Computed values

According to HSE, Co on the Cu site (Co_Cu) in stannite Cu2CdSiTe4 in I-42m (substituted fraction x = 1/8) (remark: doubtful) has a calculated widest gap near the Fermi level of 0.603 eV.
According to r²SCAN+rVV10, Fe on the Mn site (Fe_Mn) in stannite-type CuMn2InSe4 in I-42m (substituted fraction x = 1/8) has a calculated widest gap near the Fermi level of 0.609 eV and a calculated gap between filled and empty levels of 0.609 eV.